## pair of neutral Si and Cl atoms in vacuum, b = 0 trajectory on the lowest electronic state found, as a function of relative translational energy
scalar-relativistic Hartree-Fock results
remark: not checked against measurements
distance of closest approach r0 at E = 1 eV: 1.600 Å
distance of closest approach r0 at E = 3 eV: 1.533 Å
distance of closest approach r0 at E = 10 eV: 1.389 Å
distance of closest approach r0 at E = 30 eV: 1.194 Å
distance of closest approach r0 at E = 100 eV: 0.911 Å
distance of closest approach r0 at E = 300 eV: 0.639 Å

## pair of neutral I and Ir atoms in vacuum, b = 0 trajectory on the lowest electronic state found, as a function of relative translational energy
scalar-relativistic Hartree-Fock results
remark: not checked against measurements; lacks spin-orbit coupling, which matters here
distance of closest approach r0 at E = 1 eV: 2.074 Å
distance of closest approach r0 at E = 3 eV: 1.996 Å
distance of closest approach r0 at E = 10 eV: 1.790 Å
distance of closest approach r0 at E = 30 eV: 1.556 Å
distance of closest approach r0 at E = 100 eV: 1.281 Å

## pair of neutral Be and Sc atoms in vacuum, b = 0 trajectory on the lowest electronic state found, as a function of relative translational energy
scalar-relativistic LDA results
remark: not checked against measurements
distance of closest approach r0 at E = 1000 eV: 0.2809 Å
distance of closest approach r0 at E = 3000 eV: 0.1592 Å

## pair of neutral Rb and Cd atoms in vacuum, b = 0 trajectory on the lowest electronic state found, as a function of relative translational energy
scalar-relativistic LDA results
remark: not checked against measurements
distance of closest approach r0 at E = 1 eV: 2.565 Å
distance of closest approach r0 at E = 3 eV: 2.220 Å
distance of closest approach r0 at E = 10 eV: 1.810 Å
distance of closest approach r0 at E = 30 eV: 1.487 Å
distance of closest approach r0 at E = 100 eV: 1.170 Å
distance of closest approach r0 at E = 300 eV: 0.920 Å

## an isolated pair of neutral Ca and Ta atoms, lowest electronic state found, head-on collision, by centre-of-mass energy
scalar-relativistic PBE0 results
remark: not checked against measurements; lacks spin-orbit coupling, which matters here
distance of closest approach r0 at E = 1 eV: 2.093 Å
distance of closest approach r0 at E = 3 eV: 1.884 Å
distance of closest approach r0 at E = 10 eV: 1.616 Å
distance of closest approach r0 at E = 30 eV: 1.363 Å
distance of closest approach r0 at E = 100 eV: 1.078 Å

## pair of neutral Ti and Ir atoms in vacuum, b = 0 trajectory on the lowest electronic state found, as a function of relative translational energy
scalar-relativistic Hartree-Fock results
remark: not checked against measurements
distance of closest approach r0 at E = 300 eV: 0.850 Å
distance of closest approach r0 at E = 1000 eV: 0.633 Å
distance of closest approach r0 at E = 3000 eV: 0.4524 Å

## pair of neutral Mg and Tl atoms in vacuum, b = 0 trajectory on the lowest electronic state found, as a function of relative translational energy
scalar-relativistic PBE0 results
remark: not checked against measurements; lacks spin-orbit coupling, which matters here
distance of closest approach r0 at E = 1 eV: 2.227 Å
distance of closest approach r0 at E = 3 eV: 1.990 Å
distance of closest approach r0 at E = 10 eV: 1.659 Å
distance of closest approach r0 at E = 30 eV: 1.352 Å
distance of closest approach r0 at E = 100 eV: 1.056 Å
distance of closest approach r0 at E = 300 eV: 0.805 Å

## pair of neutral Kr and Pb atoms in vacuum, b = 0 trajectory on the lowest electronic state found, as a function of relative translational energy
scalar-relativistic Hartree-Fock results
remark: not checked against measurements
distance of closest approach r0 at E = 300 eV: 0.979 Å
distance of closest approach r0 at E = 1000 eV: 0.724 Å
distance of closest approach r0 at E = 3000 eV: 0.524 Å

## pair of neutral Ru and Xe atoms in vacuum, b = 0 trajectory on the lowest electronic state found, as a function of relative translational energy
scalar-relativistic Hartree-Fock results
remark: not checked against measurements
distance of closest approach r0 at E = 1000 eV: 0.720 Å
distance of closest approach r0 at E = 3000 eV: 0.518 Å

## pair of neutral P and Tc atoms in vacuum, b = 0 trajectory on the lowest electronic state found, as a function of relative translational energy
scalar-relativistic PBE0 results
remark: not checked against measurements
distance of closest approach r0 at E = 1 eV: 1.643 Å
distance of closest approach r0 at E = 3 eV: 1.579 Å
distance of closest approach r0 at E = 10 eV: 1.442 Å
distance of closest approach r0 at E = 30 eV: 1.252 Å
distance of closest approach r0 at E = 100 eV: 1.006 Å
distance of closest approach r0 at E = 300 eV: 0.773 Å

## an isolated pair of neutral B and Cl atoms, lowest electronic state found, head-on collision, by centre-of-mass energy
scalar-relativistic PBE0 results
remark: not checked against measurements
distance of closest approach r0 at E = 1000 eV: 0.2893 Å
distance of closest approach r0 at E = 3000 eV: 0.1617 Å

## an isolated pair of neutral H and Lu atoms, lowest electronic state found, head-on collision, by centre-of-mass energy
scalar-relativistic Hartree-Fock results
remark: not checked against measurements
distance of closest approach r0 at E = 1 eV: 1.314 Å
distance of closest approach r0 at E = 3 eV: 1.211 Å
distance of closest approach r0 at E = 10 eV: 1.004 Å
distance of closest approach r0 at E = 30 eV: 0.769 Å
distance of closest approach r0 at E = 100 eV: 0.538 Å
distance of closest approach r0 at E = 300 eV: 0.3631 Å

## an isolated pair of neutral Ar and Ca atoms, lowest electronic state found, head-on collision, by centre-of-mass energy
scalar-relativistic r2SCAN results
remark: not checked against measurements
distance of closest approach r0 at E = 1000 eV: 0.4671 Å
distance of closest approach r0 at E = 3000 eV: 0.3031 Å

## an isolated pair of neutral Al and Ga atoms, lowest electronic state found, head-on collision, by centre-of-mass energy
scalar-relativistic ωB97M-V results
remark: not checked against measurements
distance of closest approach r0 at E = 1000 eV: 0.4616 Å
distance of closest approach r0 at E = 3000 eV: 0.3071 Å

## pair of neutral Be and Cl atoms in vacuum, b = 0 trajectory on the lowest electronic state found, as a function of relative translational energy
scalar-relativistic Hartree-Fock results
remark: not checked against measurements
distance of closest approach r0 at E = 1000 eV: 0.2651 Å
distance of closest approach r0 at E = 3000 eV: 0.1425 Å

## an isolated pair of neutral Ga and Sr atoms, lowest electronic state found, head-on collision, by centre-of-mass energy
scalar-relativistic Hartree-Fock results
remark: not checked against measurements
distance of closest approach r0 at E = 1000 eV: 0.611 Å
distance of closest approach r0 at E = 3000 eV: 0.4261 Å

## an isolated pair of neutral Nb and Re atoms, lowest electronic state found, head-on collision, by centre-of-mass energy
scalar-relativistic CCSD(T) results
remark: not checked against measurements; lacks spin-orbit coupling, which matters here
distance of closest approach r0 at E = 1 eV: 1.627 Å

## an isolated pair of neutral Ge and Mo atoms, lowest electronic state found, head-on collision, by centre-of-mass energy
scalar-relativistic PBE0 results
remark: not checked against measurements
distance of closest approach r0 at E = 1 eV: 1.860 Å
distance of closest approach r0 at E = 3 eV: 1.763 Å
distance of closest approach r0 at E = 10 eV: 1.585 Å
distance of closest approach r0 at E = 30 eV: 1.367 Å
distance of closest approach r0 at E = 100 eV: 1.094 Å
distance of closest approach r0 at E = 300 eV: 0.846 Å

## pair of neutral He and Ru atoms in vacuum, b = 0 trajectory on the lowest electronic state found, as a function of relative translational energy
scalar-relativistic MP2 results
remark: not checked against measurements
distance of closest approach r0 at E = 1 eV: 1.651 Å
distance of closest approach r0 at E = 3 eV: 1.328 Å
distance of closest approach r0 at E = 10 eV: 1.083 Å
distance of closest approach r0 at E = 30 eV: 0.860 Å
distance of closest approach r0 at E = 100 eV: 0.625 Å
distance of closest approach r0 at E = 300 eV: 0.4411 Å

## pair of neutral O and Ru atoms in vacuum, b = 0 trajectory on the lowest electronic state found, as a function of relative translational energy
scalar-relativistic CCSD(T) results
remark: not checked against measurements
distance of closest approach r0 at E = 1000 eV: 0.4429 Å

## pair of neutral Mg and Cr atoms in vacuum, b = 0 trajectory on the lowest electronic state found, as a function of relative translational energy
scalar-relativistic ωB97M-V results
remark: not checked against measurements
distance of closest approach r0 at E = 1000 eV: 0.4224 Å
distance of closest approach r0 at E = 3000 eV: 0.2727 Å

## pair of neutral C and In atoms in vacuum, b = 0 trajectory on the lowest electronic state found, as a function of relative translational energy
scalar-relativistic PBE0 results
remark: not checked against measurements
distance of closest approach r0 at E = 1 eV: 1.612 Å
distance of closest approach r0 at E = 3 eV: 1.515 Å
distance of closest approach r0 at E = 10 eV: 1.331 Å
distance of closest approach r0 at E = 30 eV: 1.105 Å
distance of closest approach r0 at E = 100 eV: 0.841 Å
distance of closest approach r0 at E = 300 eV: 0.630 Å

## pair of neutral As and Cs atoms in vacuum, b = 0 trajectory on the lowest electronic state found, as a function of relative translational energy
scalar-relativistic LDA results
remark: not checked against measurements
distance of closest approach r0 at E = 1 eV: 2.133 Å
distance of closest approach r0 at E = 3 eV: 1.986 Å
distance of closest approach r0 at E = 10 eV: 1.753 Å
distance of closest approach r0 at E = 30 eV: 1.498 Å
distance of closest approach r0 at E = 100 eV: 1.191 Å
distance of closest approach r0 at E = 300 eV: 0.921 Å

## pair of neutral W and Tl atoms in vacuum, b = 0 trajectory on the lowest electronic state found, as a function of relative translational energy
scalar-relativistic ωB97M-V results
remark: not checked against measurements; lacks spin-orbit coupling, which matters here
distance of closest approach r0 at E = 1 eV: 2.198 Å
distance of closest approach r0 at E = 3 eV: 2.076 Å
distance of closest approach r0 at E = 10 eV: 1.843 Å
distance of closest approach r0 at E = 30 eV: 1.581 Å
distance of closest approach r0 at E = 100 eV: 1.283 Å

## an isolated pair of neutral P and Fe atoms, lowest electronic state found, head-on collision, by centre-of-mass energy
scalar-relativistic r2SCAN results
remark: not checked against measurements
distance of closest approach r0 at E = 1 eV: 1.578 Å
distance of closest approach r0 at E = 3 eV: 1.497 Å
distance of closest approach r0 at E = 10 eV: 1.337 Å
distance of closest approach r0 at E = 30 eV: 1.129 Å
distance of closest approach r0 at E = 100 eV: 0.884 Å
distance of closest approach r0 at E = 300 eV: 0.681 Å

## pair of neutral Sc and Ti atoms in vacuum, b = 0 trajectory on the lowest electronic state found, as a function of relative translational energy
scalar-relativistic MP2 results
remark: not checked against measurements; far from CCSD(T), as second order isn't enough
distance of closest approach r0 at E = 1 eV: 1.631 Å
distance of closest approach r0 at E = 3 eV: 1.551 Å
distance of closest approach r0 at E = 10 eV: 1.383 Å

## pair of neutral Ni and Xe atoms in vacuum, b = 0 trajectory on the lowest electronic state found, as a function of relative translational energy
scalar-relativistic r2SCAN results
remark: not checked against measurements
distance of closest approach r0 at E = 1 eV: 2.079 Å
distance of closest approach r0 at E = 3 eV: 1.839 Å
distance of closest approach r0 at E = 10 eV: 1.596 Å
distance of closest approach r0 at E = 30 eV: 1.358 Å
distance of closest approach r0 at E = 100 eV: 1.094 Å
distance of closest approach r0 at E = 300 eV: 0.870 Å

## pair of neutral Y and Sb atoms in vacuum, b = 0 trajectory on the lowest electronic state found, as a function of relative translational energy
scalar-relativistic LDA results
remark: not checked against measurements
distance of closest approach r0 at E = 1000 eV: 0.698 Å
distance of closest approach r0 at E = 3000 eV: 0.4921 Å

## pair of neutral Ar and Bi atoms in vacuum, b = 0 trajectory on the lowest electronic state found, as a function of relative translational energy
scalar-relativistic MP2 results
remark: not checked against measurements; lacks spin-orbit coupling, which matters here
distance of closest approach r0 at E = 1 eV: 2.685 Å
distance of closest approach r0 at E = 3 eV: 2.266 Å
distance of closest approach r0 at E = 10 eV: 1.828 Å
distance of closest approach r0 at E = 30 eV: 1.510 Å
distance of closest approach r0 at E = 100 eV: 1.176 Å

## an isolated pair of neutral N and K atoms, lowest electronic state found, head-on collision, by centre-of-mass energy
scalar-relativistic MP2 results
remark: not checked against measurements
distance of closest approach r0 at E = 1 eV: 1.801 Å
distance of closest approach r0 at E = 3 eV: 1.548 Å
distance of closest approach r0 at E = 10 eV: 1.190 Å
distance of closest approach r0 at E = 30 eV: 0.961 Å
distance of closest approach r0 at E = 100 eV: 0.742 Å
distance of closest approach r0 at E = 300 eV: 0.542 Å

## pair of neutral Mg and Pd atoms in vacuum, b = 0 trajectory on the lowest electronic state found, as a function of relative translational energy
scalar-relativistic r2SCAN results
remark: not checked against measurements
distance of closest approach r0 at E = 1000 eV: 0.510 Å
distance of closest approach r0 at E = 3000 eV: 0.3405 Å

## pair of neutral Co and Os atoms in vacuum, b = 0 trajectory on the lowest electronic state found, as a function of relative translational energy
scalar-relativistic Hartree-Fock results
remark: not checked against measurements; lacks spin-orbit coupling, which matters here
distance of closest approach r0 at E = 3 eV: 1.919 Å
distance of closest approach r0 at E = 10 eV: 1.651 Å
distance of closest approach r0 at E = 30 eV: 1.344 Å
distance of closest approach r0 at E = 100 eV: 1.070 Å